DFT results

Substitutional Al on the In site in wurtzite InN was studied in hybrid DFT (HSE06), where its dNN(Al–N) at q = 0 equals 1.94 Å and its aluminum displacement from the lattice site in the 0 charge state equals 0.01 Å.